## Zr3Pt3Zn2Ga (space group Amm2, orthorhombic)
r2SCAN meta-GGA results
remark: doubtful: the cell and its end members may not have kept one structure
mixing energy relative to ZrPtGa and ZrPtZn in the P-62m structure: -3.691 meV atom⁻¹